1. BeZn₃Te₄ in I-42m, No. 121, temperature: 300: Boltzmann equation in the hybrid HSE06 average lattice thermal conductivity at 300 K (HSE06) 14.14 W m-1 K-1, lattice contribution to the thermal conductivity at 300 K, minimized over direction (Boltzmann equation, HSE06 hybrid functional) 13.32 W m-1 K-1, anisotropy factor κ_lat(max)/κ_lat(min) at T = 300 K from the BTE with the HSE06 hybrid functional 1.09, HSE06-BTE average phonon linewidth normalized by frequency at 300 K 0.66 %, wave-like tunneling fraction of κL at 300 K from the Boltzmann transport equation with HSE06 0.68 %
2. InCdSbTe in Pmn2₁, No. 31, temperature: 300: Boltzmann equation in the hybrid HSE06 average lattice thermal conductivity at 300 K (HSE06) 5.6 W m-1 K-1, lattice contribution to the thermal conductivity at 300 K, minimized over direction (Boltzmann equation, HSE06 hybrid functional) 5.12 W m-1 K-1, anisotropy factor κ_lat(max)/κ_lat(min) at T = 300 K from the BTE with the HSE06 hybrid functional 1.16, mode-averaged phonon linewidth normalized by frequency at 300 K with the HSE06 hybrid functional 1.5 %, wave-like tunneling fraction of κL at 300 K from the Boltzmann transport equation with HSE06 1.24 %
3. gaspéite (NiCO₃), temperature: 300: Boltzmann equation in the hybrid HSE06 (remark: without scattering by spins) average lattice thermal conductivity at 300 K (HSE06) 11.94 W m-1 K-1, lattice contribution to the thermal conductivity at 300 K, minimized over direction (Boltzmann equation, HSE06 hybrid functional) 11.92 W m-1 K-1, anisotropy factor κ_lat(max)/κ_lat(min) at T = 300 K from the BTE with the HSE06 hybrid functional 1.00
4. CuCdAlTe3 in C2221, temperature: 300: Boltzmann equation in the hybrid HSE06 average lattice thermal conductivity at 300 K (HSE06) 4.28 W m-1 K-1, lattice contribution to the thermal conductivity at 300 K, minimized over direction (Boltzmann equation, HSE06 hybrid functional) 3.86 W m-1 K-1, anisotropy factor κ_lat(max)/κ_lat(min) at T = 300 K from the BTE with the HSE06 hybrid functional 1.21, HSE06-BTE average phonon linewidth normalized by frequency at 300 K 1.37 %, wave-like tunneling fraction of κL at 300 K from the Boltzmann transport equation with HSE06 2.14 %
5. AuLa₄Te₃ in Pm-3m, No. 221, temperature: 300: Boltzmann equation in the hybrid HSE06 (remark: without scattering by electrons; metallic, and in good metals electrons carry most of the heat; the lattice part leaves out scattering by electrons, so may be too high) average lattice thermal conductivity at 300 K (HSE06) 7.89 W m-1 K-1, lattice contribution to the thermal conductivity at 300 K, minimized over direction (Boltzmann equation, HSE06 hybrid functional) 7.89 W m-1 K-1, anisotropy factor κ_lat(max)/κ_lat(min) at T = 300 K from the BTE with the HSE06 hybrid functional 1.00
6. La₂SbS₅ in Pbam, No. 55, temperature: 300: Boltzmann equation in the hybrid HSE06 average lattice thermal conductivity at 300 K (HSE06) 1.71 W m-1 K-1, lattice contribution to the thermal conductivity at 300 K, minimized over direction (Boltzmann equation, HSE06 hybrid functional) 1.30 W m-1 K-1, anisotropy factor κ_lat(max)/κ_lat(min) at T = 300 K from the BTE with the HSE06 hybrid functional 1.91, HSE06-BTE average phonon linewidth normalized by frequency at 300 K 2.77 %, wave-like tunneling fraction of κL at 300 K from the Boltzmann transport equation with HSE06 18.59 %
7. ZnCd₂Se₂S in Cm, No. 8, temperature: 300: Boltzmann equation in the hybrid HSE06 average lattice thermal conductivity at 300 K (HSE06) 7.85 W m-1 K-1, lattice contribution to the thermal conductivity at 300 K, minimized over direction (Boltzmann equation, HSE06 hybrid functional) 7.12 W m-1 K-1, anisotropy factor κ_lat(max)/κ_lat(min) at T = 300 K from the BTE with the HSE06 hybrid functional 1.17, HSE06-BTE average phonon linewidth normalized by frequency at 300 K 1.66 %, wave-like tunneling fraction of κL at 300 K from the Boltzmann transport equation with HSE06 0.94 %
8. Mg2CdZnO4 in Pmn21, temperature: 300: Boltzmann equation in the hybrid HSE06 average lattice thermal conductivity at 300 K (HSE06) 17.72 W m-1 K-1, lattice contribution to the thermal conductivity at 300 K, minimized over direction (Boltzmann equation, HSE06 hybrid functional) 13.92 W m-1 K-1, anisotropy factor κ_lat(max)/κ_lat(min) at T = 300 K from the BTE with the HSE06 hybrid functional 1.61, HSE06-BTE average phonon linewidth normalized by frequency at 300 K 0.90 %, wave-like tunneling fraction of κL at 300 K from the Boltzmann transport equation with HSE06 1.00 %